Q: What does PET-MAD-S 1.6 (machine-learned potential) give for KTlPb2Br6 in R3?
A: The G_Hill is 3.60 GPa, the VRH-averaged elastic modulus E is 10.10 GPa, the elastic stiffness c11 is 28.44 GPa, the elastic stiffness c12 is 19.08 GPa, the elastic stiffness c13 is 18.25 GPa and the elastic stiffness c33 is 15.76 GPa.

Task: estimate the SevenNet-l3i5 (machine-learned potential) result for As3 Mg2 P1 Si2 in C2.
Answer: G_Hill 22.86 GPa, VRH-averaged elastic modulus E 61.20 GPa, Hill-averaged Poisson ratio 0.339, polycrystalline longitudinal sound velocity 5.403 km s⁻¹, transverse wave speed cT in a polycrystalline solid 2.669 km s⁻¹ and Debye temperature from elastic constants 312.2 K